DFT results

Calculations on Ag2V3BiO8 (P2/c) with PBE+U yield a magnetic moment of 0.14 Bohr magnetons per atom.

Calculations on SnSi5 (C2/m) (+1.5% isotropic strain within the (100) plane) with DFT-LDA yield a volume per atom of 22.3 Å³/atom.

Calculations on SiGeN2O (P2_1) with GGA-PBEsol yield an ε(0) of 6.8.

With r2SCAN+D3(BJ), we obtain for NbW3Te8 (Pm) a cell length a of 6.392 Å, a cell length b of 3.528 Å, a cell parameter along the c axis of 13.70 Å, a volumetric mass density of 8.966 g cm⁻³, an average nearest-neighbor distance of 2.750 Å and an angle between the a and c axes of the conventional cell of 93.39 degrees.

Calculations on Sn2Si3Ge5 (I-4m2) (-0.8% [110] uniaxial strain) with B3LYP yield a computed bandgap of 1.11 eV.

With GGA-PBEsol, we obtain for HfWCo (Fmmm) (-0.75% isotropic strain within the (100) plane) a cell length a of 4.949 Å, a cell length b of 8.486 Å, a cell parameter along the c axis of 8.574 Å, a volumetric mass density of 15.54 g cm⁻³, an average nearest-neighbor distance of 2.546 Å and a shortest Co–X distance (X in the first shell) of 2.474 Å.

With r²SCAN, we obtain for MgCdTe2 (P3m1) (+0.75% isotropic strain within the (0001) plane) a hole effective mass (harmonic mean over directions) of 0.421 m₀.

With GGA-PBE, we obtain for Ba3HfTi2O9 (Cmmm) (+2% uniaxial strain along [100]) a longest center-to-vertex distance in the Hf coordination polyhedron of 2.122 Å and an average strain perpendicular to the loading direction of -0.429 %.

With SevenNet-0 (machine-learned potential), we obtain for ScInAl2O6 (R3) a volume per atom of 10.3 Å³/atom.

Calculations on NbTiO4 (P4/mmm) (+1.6% uniaxial strain along [001], other dimensions held) with GGA-PBEsol yield a magnetic moment of 0.16 Bohr magnetons per atom.

With PET-MAD-S 1.6 (machine-learned potential), we obtain for SnSi4C5 (P3m1) an elastic stiffness c44 of 122.8 GPa.

As measured, unstrained Zn3P2 (P42/nmc) has a density of 4.55 g/cm³ (288 to 298 K). As measured, unstrained Zn3P2 (tetragonal, P42/nmc) has a = 8.113, c = 11.473 Å. With GGA-PBEsol, we obtain for tetragonal trizinc diphosphide (-1% isotropic strain within the (100) plane) a cell parameter along the c axis of 11.11 Å, a volumetric mass density of 4.852 g cm⁻³, an average nearest-neighbor distance of 2.334 Å, a shortest Zn–X distance (X in the first shell) of 2.303 Å, a longest center-to-vertex distance in the Zn coordination polyhedron of 2.546 Å and a strain component in the direction normal to (100) of 0.726 %.